DFT results

At the SevenNet-l3i5 (machine-learned potential) level, NbCoGe (space group Pnma) shows an E_f of -0.5 eV atom⁻¹.

At the PBEsol+SOC level, Pd3Fe (space group P63/mmc) shows a mean density of states in a window of roughly ±0.2 eV centred on E_F of 0.684 states/eV per atom, a maximum local spin moment of 3.244 μ_B and a largest magnitude of the atomic orbital moment μ_L of 0.066 μ_B. Experiment gives Pd3Fe (Pm-3m) an ordered moment of 2.86 μB (for Fe, ordered alloy, neutron diffraction).

According to GGA-PBEsol, FeCo2B (space group Pnma) has a calculated E_gap of 0.0 eV.

At the mBEEF level, C7H8N4Te (space group P21) (-1% (010) biaxial strain) shows a calculated smallest direct gap of 1.906 eV.

At the GGA-PBEsol level, Hf3SiO8 (space group I-42m) shows a hole effective mass (harmonic mean over directions) of 2.107 m_0.

According to GAM, V2Co3Ni3 (space group Pmmm) (remark: doubtful) has a magnetization M of 0.1 μB per atom.

At the HSE level, HfWTi2Si4 (space group Pmm2) shows a Debye temperature Θ_D from the average sound velocity of 432.3 K.

At the WC level, Pb6SiO8 (space group F-43m) (remark: doubtful: it includes the strain energy of another functional's geometry) shows an E_f of -1.4 eV atom⁻¹.

According to HSE06+D3(BJ), Ca6SO2Br6 (space group P-31m) has a calculated E_gap of 4.5 eV.

At the GGA-PBEsol level, PbGe7 (space group P-4m2) shows a mean density of states in a window of roughly ±0.2 eV centred on E_F of 0.087 states/eV per atom, a Hill-averaged shear modulus G_H of 34.12 GPa, an E_Hill of 85.88 GPa, a C11 of 108.2 GPa, a C12 of 29.55 GPa and a C13 of 41.30 GPa.

According to EAM (force field), NiPt2Cu5 (space group Pmmm) (remark: doubtful: it relaxed to a cell whose proportions differ from the given one's by over 8%; without LO-TO splitting) has a maximum zone-center phonon frequency (no LO-TO splitting) of 282 cm⁻¹.

At the r²SCAN level, BaSrSeTe (space group R3m) shows an E_f of -2.2 eV atom⁻¹.

At the r²SCAN level, Hf2FeIr3 (space group Cmmm) shows an E_f of -0.8 eV atom⁻¹.

According to r²SCANh, Al7PAs2Sb4 (space group R3m) has a calculated E_gap of 1.2 eV.

At the SCAN level, AlHf2NbO8 (space group I-4m2) shows a hole effective mass (harmonic mean over directions) of 2.115 m_0 and a median photon energy of the optical transitions of 8.660 eV.

At the HSE level, kesterite-type Cu2ZnSnS4 (-3.6% [110] uniaxial strain) shows a c-axis lattice parameter of 11.11 angstrom, a density ρ of 4.590 g/cm3, a mean distance to the closest neighbouring atom of 2.331 angstrom, a shortest bond length from Zn to its first coordination sphere of 2.340 angstrom, a longest Zn–X distance (X = first-shell neighbor) of 2.347 angstrom and a mean transverse strain ε_trans of 1.097 %. Experimentally, unstrained Cu2ZnSnS4 (kesterite, I-4) has a = 5.427, c = 10.848 Å (X-ray diffraction). Experimentally, unstrained Cu2ZnSnS4 (tetragonal, I-4) has a density of 4.6 g/cm³.